{"formula": "Cd6Te5Se", "sg": "Cm, #8", "case": "+2.25% biaxial strain in the (010) plane, other dimensions held", "xc": "MACE-MPA-0 (machine-learned potential)", "total energy per atom referenced to zero strain [meV per atom]": 8.353, "avg. in-plane stress (+ = tension) [GPa]": 1.603}
{"formula": "BaScPt2Zn", "sg": "I-4m2", "xc": "GGA-PBEsol", "frequency of the lowest Γ-point optical mode (negative values denote imaginary frequencies) [1/cm]": 81.56, "ρ_ph(300 K) in the ab plane [uOhm cm]": 32.90, "phonon-induced electrical resistivity in the c direction at 300 K [uOhm cm]": 24.36, "electron-phonon coupling parameter": 0.292, "mean free path of electrons at 300 K [nm]": 6.883}
{"formula": "Al2CO", "sg": "R-3m", "case": "+2.25% biaxial strain in the (10-10) plane", "xc": "r2SCAN meta-GGA", "lattice strain Δd/d_0 of the (10-10) planes [%]": -1.040}
{"formula": "Cd2Mg3ZnS6", "sg": "Cm, #8", "xc": "r²SCAN+D4", "average volume per atom [Å3/atom]": 22.8}
{"formula": "Cd2HgS3", "sg": "Imm2, #44", "xc": "GGA-PBEsol", "frequency of the lowest Γ-point optical mode (negative values denote imaginary frequencies) [1/cm]": 32.35, "orientation-averaged phonon thermal conductivity at 300 K [W/m-K]": 2.359, "mean phonon thermal conductivity κ_ph at 300 K, excluding phonon-isotope scattering [W/m-K]": 2.390}
{"formula": "In2Al3As2Sb3", "sg": "R3m", "case": "-4.5% biaxial strain in the (0001) plane, other dimensions held", "xc": "r²SCAN+D4", "calculated band-gap energy [eV]": 0.93}
{"formula": "Au2CuSn", "sg": "Pm, #6", "xc": "HSEsol", "remark": "doubtful", "Fermi-surface average of v_F [10⁵ m/s]": 9.858}
{"formula": "Ti3GaB4", "sg": "Pmmm, #47", "xc": "PET-OMAD-S (machine-learned potential)", "formation energy [eV/atom]": -0.94}